K2BaSrSb2 in P-4m2 by r2SCAN => density 3.384 g/cm³, mean distance to the nearest neighbour 3.506 Å, lattice constant a 5.746 Å, lattice constant c 8.124 Å, mean distance from the K site to its 4 nearest neighbours 3.519 Å
2H-WTe2 in P63/mmc by HSE06 => computed band gap 1.3 eV [experimental value: WTe2 (1T'): band gap 0.06 eV (monolayer, film, epitaxial, approximate, spin-orbit gap, STS and ARPES)]
BaSiF6 in Fm-3m, +3% biaxial strain in the (001) plane by PBEsol => computed band gap 6.8 eV
Mo4GaGeC2 in P-6m2 by PET-OMat-S (machine-learned potential) => volume 13 Å³ per atom